r²SCAN+rVV10 run on MgErRbCl6 (P312) finished: volume = 30.1 Å³/atom
r2SCAN run on LuTaN2 (P63/mmc) finished: ΔH_f = -1.73 eV atom⁻¹
r²SCAN+U run on VCuAgO4 (Pnma) finished: volume = 12.0 Å³/atom
r2SCAN run on Sn2Ti3O8 (R-3m) finished: volume = 16.0 Å³/atom